Calculated properties

## gaseous GeH2Cl2, name: dichlorogermane
binary-encounter-Bethe (BEB) theory on G0W0 levels//ωB97X-D3(BJ) results
remark: this method missed its lab check
σ_max (total electron-impact ionization): 10.9 Å²

## bare tetragonal SrTiO3(001), SrO-ended, ordered monolayer of the thiol C8H18S (R-SH → RS* + H*, R = octyl, H* on a surface anion), surface density 4.95 molecules per nm², 3 in each cell
rev-vdW-DF2 results
remark: this kind of calculation missed its lab check; protons moved, so the layer isn't quite the equation's product
SAM thickness (uncoated surface's top atom to molecules' top atom, H atoms excluded): 11.3 angstrom

## Ga on Ti's site in amorphous Ru50Ti50, mean over sites
r2SCAN results
remark: this method missed its lab check; a learned potential made the glass; only 1 site gave a value; sites were chosen for an easy hop of the host's atom
difference in vacancy-mediated diffusion activation energy from Ti self-diffusion, taken as barrier difference less vacancy binding energy: -0.11 eV

## Ir(100) slab, initially bare, with I surface coverage of 10.2 atoms per square nanometre, A = 1.18 nm² per surface cell
r2SCAN+rVV10 results
remark: a rebuilt layer, which a real surface needn't reach; from a provisional projection
mean ICOHP of the intact Ir–Ir back bonds before modification, for surface Ir bonded to 1 I of the added atoms: -1.62 eV
final-state average ICOHP of the unbroken back bonds to Ir of surface Ir atoms having 1 added I neighbors: -1.57 eV

## V_Ga near the interface of pseudomorphic In0.5Ga0.5As on InP(001), 5.2 Å deep in In0.5Ga0.5As, measured from interface 1, 4-fold coordinated by As
HSE06 results
remark: one site in one model; one charge is only metastable; the defect moves or rebonds away from this site; a broken-symmetry spin state; this method missed its lab check; includes rebonding
mass-weighted atomic displacement on charge capture or emission, ΔQ (0/-1): 21.3 amu^½ Å

## zinc-blende ZnSe (F-43m), Cr on Zn's site, net spin 3 μB at charge +1 and 4 μB at charge 0
HSE06 results
mass-weighted structural difference ΔQ = (Σ mi ΔR_i²)^½ between charge states +1 and 0: 3.37 amu^½ Å
max. atomic displacement, +1/0: 0.18 angstrom

## CdI2-type hafnium(IV) sulfide, Cu(Hf) defect
HSE06 results
remark: less sure for a partly filled d or f shell; a lower state may be missing; this method missed its lab check
charge-state transition level (-/2-) referenced to the VBM: 0.80 eV
charge-state transition level (-/2-) under the CBM: 1.06 eV

## freestanding monolayer h-BN, one impact of a neutral 5 eV O atom, incident along the normal, aimed at a point 0.1 Å from the highest B atom, on a line that passes 0.10 Å from B at the top and 1.38 Å from N at the top, slab at 0 K
r2SCAN molecular dynamics results
remark: not checked against measurements; the total energy wasn't well conserved; one trajectory, not a mean
KE of reflected O: 0.68 eV
percentage of initial kinetic energy retained by the reflected oxygen: 13.6 %

## a-HfO2 (6.7 OH/nm²), adsorbed product of the step O-H* + ZnEt2 → O-ZnEt* + C2H6, adsorbed at an areal density of 0.84/nm²
r2SCAN on r2SCAN+rVV10 geometries results
remark: one small patch, and a learned potential made the glass; the product may have lower forms
change in the vacuum energy level from the adsorbate-free to the adsorbate-covered surface: 0.14 eV

## the reaction Mo(C6H6)2(g) + 18 N2H4(g) → Mo(s) + 12 HCN(g) + 24 NH3(g)
ωB97M(2) with measured sublimation enthalpies results
remark: the same calculation in ωB97M-V missed its lab check
change in enthalpy on reaction, ΔH, at 298 K: -15.62 eV

## α-cristobalite SiO2(101) surface with 4.9 single silanol groups per nm², band of the O-H stretch of OH bonded to Hf (the higher in wavenumber of 2 such; one mode per cell) at the reacting site after the step Hf-O-H* + Ti(OMe)4 → Hf-O-Ti(OMe)3* + MeOH (earlier: HfCl4 binds at O-H and loses Cl as HCl, then H2O replaces the grafted group's Cl with OH, releasing HCl (three times)), A_cell = 1.6 nm²
PBEsol results
remark: not checked against measurements; the product may have lower forms; rough, from few k-points
total in-plane IR intensity per cell (both components added): 180 km/mol

## aqueous cleavage of the Ge-Ge bond of GeH3-GeH3 (a cluster model of germanium) by OH⁻ with N(CH3)4⁺, adduct-free direct pathway, 1 M etchant as a preformed complex, 3 added explicit waters
ωB97M-V/C-PCM//B3LYP-D4 results
remark: this method missed its lab check; the change with temperature is unreliable; a structure keeps a stray imaginary mode; ωB97M-V's barriers for Ge and SiGe are far above those from measured etch rates
log10 k (Eyring, per bond, k in s⁻¹, 80 °C, 1 M preassociated etchant): -1.8

## (110) facet of MgF2, reaction Mg* + F* + CH3COOH(g) → Mg(CH3COO)* + HF(g) at a top Mg atom (originally bonded to 5 F), A = 1.58 nm² per surface cell
rev-vdW-DF2//r2SCAN+rVV10 results
remark: not checked against measurements
reaction energy of the ligand uptake step: -0.37 eV

## F⁻ attack with NH4⁺ on the Ge-Ge bond of GeH(OH)2-GeH3 in aqueous solution (germanium cluster model), adduct-free direct pathway, 1 M etchant as a preformed complex, 3 added explicit waters
ωB97M-V/SMD//B3LYP-D4 results
remark: this method missed its lab check
relative Gibbs energy of the pre-reactive complex (25 °C, separated reactants as zero): 21.2 kJ mol⁻¹
ΔG‡ of the first step (concerted Ge–F formation and Ge–Ge cleavage) measured from the separated reactants at 25 °C: 114.8 kJ mol⁻¹
G_rel of the intermediate after bond scission and attachment of a new group to the center (25 °C, reference: separated reactants): 107.8 kJ mol⁻¹
ΔG(separated reactants → TS2) at 25 °C (H transfer): 125.0 kJ mol⁻¹
Gibbs energy ΔG of the post-reactive complex relative to the reactants at infinite separation (25 °C): 17.6 kJ mol⁻¹

## wurtzite GaN with Zn on 8.33% of the cation sites and Zr on 8.33% of the cation sites, (0001) film at +2% biaxial strain, one quasi-random Ga40Zn4Zr4N48 cell
r2SCAN+rVV10 results
N effective coordination number: 3.9
average bond distance of N to its bonded neighbors: 1.982 angstrom

## Al (aluminium) (Fm-3m), Ni(Al) defect
PBEsol on r2SCAN geometries results
remark: not checked against measurements
Ni defect formation energy (reference: elemental bulk Ni): -0.81 eV

## InMe3 adsorbed on Ge(110), with one H on each top Ge atom, associative (non-dissociative) adsorption at 0.74 nm⁻²
r2SCAN+rVV10 results
net QTAIM charge of the adsorbate: -0.05 e
change in vacuum level on adsorption: 0.18 eV

## zincite (zinc monoxide), Sr(Zn) defect, isotropic average, with 1e20 neutral defects per cm³
r2SCAN + T-matrix and Boltzmann transport results
remark: this method missed its lab check
lattice thermal conductivity reduction at 300 K: 38 %
increase in thermal resistivity at 300 K: 13 m K/kW

## bare SnO2 rutile (110) surface, C atom (in C2H3O2; bonded to 3 H and C) of reacted acetic acid (split into C2H3O2 (on Sn) and H (on O)), adsorbed at an areal density of 0.78/nm²
r2SCAN on r2SCAN+rVV10 geometries results
remark: other products may be lower
Bader charge on C in the ground state: -0.05 e
Bader charge on core-ionised C, counting the hole's positive charge: -1.10 e
Bader electron gain ΔN of the adsorbate in response to core ionization (overestimates the transferred charge): 0.17

## hexagonal La2O3, clean (0001) surface, ordered monolayer of the phosphonic acid C12H27O3P (R-PO(OH)2 → RPO3H* + H*, R = dodecyl, H* on a surface anion), surface density 3.74 molecules per nm², 2 in each cell
optB88-vdW on rev-vdW-DF2 geometries results
remark: not checked against measurements; protons moved, so the layer isn't quite the equation's product; includes a rearrangement of the surface
monolayer formation energy per molecule from the uncoated substrate and the vapor (negative values favorable): -4.94 eV

## amorphous In-Ga oxide (In:Ga = 3:1), O atom (bonded to 2 In and 2 Ga; 3.80 Å from the defect) at interstitial H (charge +1; as a hydroxyl; nearest metals In at 2.5 Å, In at 2.7 Å, In at 2.9 Å, In at 3.2 Å and In at 3.3 Å)
r2SCAN results
remark: such values missed their lab check; a learned potential made the glass
C_Q(¹⁷O): 3.32 MHz
quadrupolar asymmetry parameter ηQ: 0.35

## amorphous mixed oxide of indium, gallium and zinc in the atomic proportions 3:1:1, O atom (bonded to 2 In and 2 Zn at 1.95 to 2.22 Å), sample 7, generated by quenching, no defect introduced
r2SCAN with semicore states results
remark: such values missed their lab check; a learned potential made the glass; the sign means little, as η is near 1
C_Q(¹⁷O): -2.47 MHz

## Al3Sc (scandium trialuminide) (Pm-3m), Cd dissolved, chemical-potential range limited by precipitation of the pure elements or by vacancies forming spontaneously, without other compounds as competing phases
PBEsol on r2SCAN geometries results
remark: the same calculation in r2SCAN missed its lab check
activation energy for Al-vacancy-mediated diffusion at equilibrium under Al-rich conditions, referenced to the most stable site: 2.56 eV
equilibrium activation energy for diffusion by the Al vacancy mechanism, relative to its most stable site (Sc-rich limit): 1.93 eV

## hydroxylated (111) surface of bixbyite-type In2O3 with a bridging OH coverage of 3.4 nm⁻², C atom (in C2H6Ga; bonded to 3 H and Ga; C-Ga 1.97 Å) of the adsorbed product of the step O-H* + GaMe3 → O-GaMe2* + CH4, adsorbed at an areal density of 0.56/nm²
r2SCAN on r2SCAN+rVV10 geometries results
remark: the product may have lower forms
Bader charge on C in the ground state: -0.41 e
Bader charge on core-ionised C, counting the hole's positive charge: -1.22 e
Bader electron gain ΔN of the adsorbate in response to core ionization (overestimates the transferred charge): 0.15

## monoclinic ZrO2 (P21/c), Y on Zr's site next to a vacancy of O, charge 0, spin 1/2, on the O site with 3 Zr at a mean 2.09 Å, about C1 symmetry, nucleus: O with 4 Zr at 2.09 to 2.27 Å, 4.99 Å from the atom with the most spin
r2SCAN on HSE06 geometries results
remark: in a test radical the isotropic part was over 25% off the all-electron value
isotropic hyperfine parameter a for ¹⁷O: -7.12 MHz
anisotropic part b of the ¹⁷O hyperfine interaction (A∥ = a_iso + 2b): -1.49 MHz

## atomic Pt adsorbate on Si-terminated PtSi(011), indexed with b < a < c, with a preadsorbed Si density of 15.8 per nm², lateral cell area: 1.58 nm²
rev-vdW-DF2 results
remark: this method missed its lab check on clean surfaces; the surface itself rearranges; the search may have missed a lower arrangement of the layer
formation energy relative to the Pt bulk phase: -0.92 eV
adsorption energy difference from the bare surface (positive if weaker): -1.43 eV

## ZrSi2 (zirconium disilicide) (Cmcm), Ga(i) defect
RPBE on r2SCAN geometries results
remark: not checked against measurements; it pushes an atom of Si off its site
Ga defect formation energy (reference: elemental bulk Ga): 2.85 eV

## bare 2×2-reconstructed Si(111) containing adatoms and rest atoms, following bromine adsorption to 5.2 × 10¹⁴ cm⁻², A = 1.53 nm² per surface cell
r2SCAN+rVV10 results
remark: a rebuilt layer, which a real surface needn't reach
Bader charge state (average net charge) of newly added Br attached to 1 Si: -0.67 e
⟨d(Br–Si)⟩ for added Br bonded to 1 Si: 2.253 angstrom

## AuAl2 (gold dialuminide) (Fm-3m), Cr(Au) defect
r2SCAN results
partial charge on chromium from Bader analysis: -1.03 e
local magnetic moment on Cr: 3.54 Bohr magnetons
defect relaxation volume: 3.1 Å3
d_min(Cr-Al): 2.62 angstrom

## 4H-carborundum, N(C)–O(C) complex, one C(h) and one C(k) site, total magnetic moment 0 μB in charge state +1 and 1 μB in charge state 0, metastable configuration for charge +1
DD-r2SCAN results
remark: one charge is never the lowest (negative U); such values missed their lab check
Franck–Condon relaxation energy in charge state +1 after a vertical transition from charge state 0: 1.02 eV
HR factor, q = +1, starting at the q = 0 geometry: 22
effective phonon energy ħΩ in charge state +1, along the +1/0 configuration coordinate: 44 meV
effective phonon energy ħΩ in charge state 0, along the +1/0 configuration coordinate: 36 meV
0 K emission peak width (FWHM) for capture of a VBM hole by the 0 charge state: 0.36 eV

## a-InZnO (In:Zn = 2:1), In atom (neighbours O at 2.06, 2.09, 2.11, 2.20, 2.35 and 2.35 Å; nearest metal In at 2.99 Å; 2.77 Å from the defect) at interstitial H (charge +1; as a hydroxyl; nearest metals Zn at 2.4 Å, In at 2.8 Å, In at 2.8 Å, In at 2.9 Å and In at 3.2 Å)
LAK ΔSCF on r2SCAN geometries results
remark: not checked against measurements; a learned potential made the glass; without the cell's charged background, about 0.2 eV higher per unit of positive charge
ΔBE(In 3d) relative to the In mean in the defect-free film: 0.12 eV

## theta-aluminum(III) oxide, Va(Al)–H(i) complex, charge -1, spin 1/2, on the Al site with 4 O at a mean 1.77 Å, about Cs symmetry, nucleus: Al with 4 O at 1.73 to 1.79 Å, 3.19 Å from the atom with the most spin
HSE06 results
remark: the isotropic part lacks core polarization
²⁷Al isotropic hyperfine coupling constant: -0.43 MHz
²⁷Al anisotropic hyperfine constant b (A∥ = a + 2b): 0.60 MHz